TaCl5 adsorbate on F-modified α-cristobalite SiO2(101) (F: 4.9 nm⁻²) (coverage 0.61 per nm², intact) was studied in r2SCAN+rVV10, where its shortest bond from adsorbate Ta to surface F equals 2.50 Å and its largest change in Ta-Cl bond length on adsorption equals 0.049 Å.